{"formula": "tetragonal MgHfZrAg", "sg": "P4mm", "xc": "LDA", "ΔE_f [eV atom⁻¹]": -0.13}
{"formula": "cubic MnIr₂Al", "sg": "Fm-3m", "case": "on the lattice of MnCo2Al", "xc": "GGA-PBEsol", "magnetic moment per atom [μ_B/atom]": 0.97}
{"formula": "Zn3TaVO8", "sg": "Cmc21", "xc": "PET-OMAD-S (machine-learned potential)", "cell volume per atom [Å^3/atom]": 11.6}
{"formula": "Cu2SiS3", "sg": "Imm2", "xc": "HISS+SOC", "cell volume per atom [Å^3/atom]": 17.7}
{"formula": "orthorhombic NaLi₂Zr₃Rh₃Sn₃", "sg": "Imm2", "xc": "GGA-PBEsol", "cell volume per atom [Å^3/atom]": 16.8}
{"formula": "monoclinic La₂HfZrN₂O₄", "sg": "C2", "xc": "SevenNet-0 (machine-learned potential)", "modulus of rigidity (Hill average) [GPa]": 72.32, "VRH-averaged elastic modulus E [GPa]": 188.2, "largest normal-mode wavenumber at the simulation cell's Brillouin-zone center [1/cm]": 737.4, "ΔE_mix vs. I212121 LaHfNO₂ and I212121 LaZrNO₂ [meV/atom]": 0.338, "Poisson's ratio (Hill)": 0.301, "longitudinal sound speed in the polycrystalline material [km s⁻¹]": 5.847}
{"formula": "orthorhombic TiRu₂RhAl₂", "sg": "Cmmm", "xc": "HSE", "B_0 [GPa]": 230}
{"formula": "trigonal ordered ZnS₀.₅Te₀.₅", "sg": "P3m1", "case": "-1.5% uniaxial strain along [0001]", "xc": "HSE", "calculated lowest direct band-gap energy E_dir [eV]": 1.277}
{"formula": "rhombohedral BaIrNiZn", "sg": "R3m", "xc": "GGA-PBEsol", "elastic stiffness coefficient c13 [GPa]": 26.17, "elastic stiffness coefficient c33 [GPa]": 111.5, "elastic stiffness coefficient c44 [GPa]": 8.52, "polarization-averaged intraband plasma energy [eV]": 3.243, "unscreened plasma energy in the basal plane [eV]": 3.627, "c-axis Drude plasma frequency [eV]": 2.288}
{"formula": "Lu3ScS4F4", "sg": "I4mm", "xc": "SevenNet-0+D3(BJ) (machine-learned potential)", "modulus of rigidity (Hill average) [GPa]": 48.20, "VRH-averaged elastic modulus E [GPa]": 126.8, "largest normal-mode wavenumber at the simulation cell's Brillouin-zone center [1/cm]": 393.4, "ΔE_mix vs. P4/nmm ScSF and P4/nmm LuSF [meV/atom]": -1.653, "Poisson's ratio (Hill)": 0.316, "longitudinal sound speed in the polycrystalline material [km s⁻¹]": 4.953}
{"formula": "monoclinic SiSbTe₃", "sg": "P2₁/m", "xc": "r2SCAN+rVV10", "frequency of the lowest Γ-point optical mode (negative values denote imaginary frequencies) [1/cm]": 33.47}
{"formula": "PbO2", "sg": "C2/m", "case": "+1% uniaxial strain along [010]", "xc": "PET-OMat-S (machine-learned potential)", "frequency of the lowest Γ-point optical mode (negative values denote imaginary frequencies) [1/cm]": 71.49}
{"formula": "VGaF6", "sg": "R-3", "case": "+2.25% biaxial strain in the (0001) plane", "xc": "LDA+U", "largest local spin magnetic moment μ_spin [μ_B]": 1.844}
{"formula": "LiHSe", "sg": "Cc", "case": "+1.6% uniaxial strain along [001]", "xc": "HSE", "remark": "without LO-TO splitting", "highest optical phonon frequency at Γ [1/cm]": 2387}
{"formula": "trigonal Ba₃HfZr₂O₉", "sg": "P-3m1", "xc": "HSE", "remark": "doubtful", "directionally averaged hole effective mass (harmonic mean) [m₀]": 1.200}
{"formula": "NaSrAlH6", "sg": "F-43m", "case": "+1.5% shear strain between [001] and [110]", "xc": "GGA-PBEsol", "remark": "without LO-TO splitting", "highest optical phonon frequency at Γ [1/cm]": 1508}